## barium manganese gallium oxide (Ba2MnGa2O6) in R-3m, no. 166
HSE06 results
theoretical bandgap: 0.59 eV